Computed values

[ωB97M-V//ωB97X-D3(BJ)] gas-phase bond fission of RuH2Cl yielding RuHCl + H (remark: not checked against measurements; a species has a lower, rearranged form; a ground state's spin is unsure): dissociation energy at 0 K = 2.57 eV
[PBE0-D3(BJ)//ωB97X-D3(BJ)] V(SH)4 → V(SH)3 + SH (gas phase) (remark: not checked against measurements): dissociation energy at 0 K = 2.56 eV
[ωB97M-V//ωB97X-D3(BJ)] the gas-phase dissociation Si(O)HBr → SiHBr + O (remark: not checked against measurements): dissociation energy at 0 K = 5.91 eV
[r2SCAN-D4//ωB97X-D3(BJ)] the gas-phase dissociation Si(NCO) → Si + NCO (remark: not checked against measurements): dissociation energy at 0 K = 4.65 eV
[PBE0-D3(BJ)//ωB97X-D3(BJ)] gas-phase bond fission of NCl2Br yielding NCl2 + Br (remark: not checked against measurements): dissociation energy at 0 K = 0.93 eV
[PBE0-D3(BJ)//ωB97X-D3(BJ)] gas-phase bond fission of TaCl2Br2 yielding TaClBr2 + Cl (remark: not checked against measurements; a ground state's spin is unsure): dissociation energy at 0 K = 4.46 eV
[r2SCAN-D4//ωB97X-D3(BJ)] the gas-phase dissociation SiH3(SH) → SiH2(SH) + H (remark: not checked against measurements): dissociation energy at 0 K = 3.61 eV
[ωB97M-V//ωB97X-D3(BJ)] the gas-phase dissociation As(vinyl)3 → As(vinyl)2 + C2H3 (remark: not checked against measurements): dissociation energy at 0 K = 2.85 eV
[r2SCAN-D4//ωB97X-D3(BJ)] gas-phase dissociation SnCl3(OiPr) → SnCl2(OiPr) + Cl (remark: not checked against measurements): dissociation energy at 0 K = 3.49 eV
[r2SCAN-D4//ωB97X-D3(BJ)] the gas-phase dissociation nBu → nPr + CH2, parent molecule: butyl radical (remark: not checked against measurements): dissociation energy at 0 K = 3.94 eV
[ωB97M-V//ωB97X-D3(BJ)] gas-phase dissociation Zr(NMe2)2(OH) → Zr(NMe2)(OH) + NMe2 (remark: not checked against measurements; a ground state's spin is unsure; spin-contaminated): dissociation energy at 0 K = 3.91 eV
[CCSD(T)//ωB97X-D3(BJ)] gas-phase bond fission of Si2HCl5 yielding SiHCl2SiCl2 + Cl, parent molecule: pentachlorodisilane (remark: not checked against measurements): dissociation energy at 0 K = 4.59 eV
[PBE0-D3(BJ)//ωB97X-D3(BJ)] gas-phase bond fission of GaCl2Br yielding GaCl2 + Br (remark: not checked against measurements): dissociation energy at 0 K = 3.51 eV
[CCSD(T)//ωB97X-D3(BJ)] AlCl3 + AlCl3 dissociation channel of the isolated Al2Cl6 molecule (remark: not checked against measurements): dissociation energy at 0 K = 1.31 eV
[PBE0-D3(BJ)//ωB97X-D3(BJ)] gas-phase dissociation AlCl2(StBu) → AlCl(StBu) + Cl (remark: not checked against measurements): dissociation energy at 0 K = 4.85 eV
[ωB97M-V//ωB97X-D3(BJ)] gas-phase dissociation tBuCOOH → (CH3)3CCO2 + H, parent molecule: pivalic acid (remark: not checked against measurements): dissociation energy at 0 K = 4.65 eV
[PBE0-D3(BJ)//ωB97X-D3(BJ)] gas-phase dissociation tBu-amd → CH3CNC(CH3)3 + NtBu, parent molecule: the neutral radical of the N,N'-di-tert-butylacetamidinato ligand (remark: not checked against measurements): dissociation energy at 0 K = 3.10 eV
[r2SCAN-D4//ωB97X-D3(BJ)] gas-phase bond fission of RhClBr yielding RhCl + Br (remark: not checked against measurements): dissociation energy at 0 K = 2.99 eV
[r2SCAN-D4//ωB97X-D3(BJ)] gas-phase dissociation Ru(OMe)2 → Ru(OMe) + OCH3 (remark: not checked against measurements): dissociation energy at 0 K = 3.48 eV
[B2GP-PLYP-D3(BJ)//ωB97X-D3(BJ)] gas-phase bond fission of ReCl2 yielding ReCl + Cl (remark: not checked against measurements; includes a large, rough spin-orbit shift; a ground state's spin is unsure): dissociation energy at 0 K = 4.39 eV
[ωB97M-V//ωB97X-D3(BJ)] gas-phase bond fission of SeOF yielding SeO + F (remark: not checked against measurements): dissociation energy at 0 K = 3.42 eV
[ωB97M-V//ωB97X-D3(BJ)] gas-phase dissociation Te(SiMe3)F → TeF + SiMe3 (remark: not checked against measurements): dissociation energy at 0 K = 2.87 eV
[CCSD(T)//ωB97X-D3(BJ)] SiOCl(OH) → SiOCl + OH (gas phase) (remark: not checked against measurements): dissociation energy at 0 K = 5.28 eV
[B2GP-PLYP-D3(BJ)//ωB97X-D3(BJ)] gas-phase dissociation GaMe2(OEt) → GaMe(OEt) + CH3 (remark: not checked against measurements): dissociation energy at 0 K = 3.14 eV
[PBE0-D3(BJ)//ωB97X-D3(BJ)] gas-phase dissociation ZnEtI → ZnI + C2H5 (remark: not checked against measurements): dissociation energy at 0 K = 2.68 eV
[PBE0-D3(BJ)//ωB97X-D3(BJ)] gas-phase dissociation Sb(OEt)2 → Sb(OEt) + OEt (remark: not checked against measurements; a structure keeps a stray imaginary mode): dissociation energy at 0 K = 2.68 eV
[B2GP-PLYP-D3(BJ)//ωB97X-D3(BJ)] gas-phase dissociation SbH2(OEt) → SbH(OEt) + H (remark: not checked against measurements): dissociation energy at 0 K = 2.67 eV
[CCSD(T)//ωB97X-D3(BJ)] the gas-phase dissociation B(NMe2) → B + NMe2 (remark: not checked against measurements): dissociation energy at 0 K = 5.13 eV
[B2GP-PLYP-D3(BJ)//ωB97X-D3(BJ)] C2F5COF → C2F5 + FCO (gas phase), parent molecule: pentafluoropropionyl fluoride (remark: not checked against measurements): dissociation energy at 0 K = 3.58 eV
[ωB97M-V//ωB97X-D3(BJ)] gas-phase dissociation Me-amd → CH3NCNCH3 + CH3, parent molecule: the neutral radical of the N,N'-dimethylacetamidinato ligand (remark: not checked against measurements): dissociation energy at 0 K = 1.15 eV
[CCSD(T)//ωB97X-D3(BJ)] gas-phase dissociation BMe2(OH) → BMe2 + OH (remark: not checked against measurements): dissociation energy at 0 K = 6.39 eV
[ωB97M-V//ωB97X-D3(BJ)] the gas-phase dissociation SiH(NCO) → Si(NCO) + H (remark: not checked against measurements): dissociation energy at 0 K = 3.13 eV